Compound	Space group	Case	Method	Electron affinity [eV]
ordered Sn<sub>0.5</sub>Ge<sub>0.5</sub>Se	P2<sub>1</sub>/c	nanosheet, 2-layer slab	r2SCAN+rVV10	3.50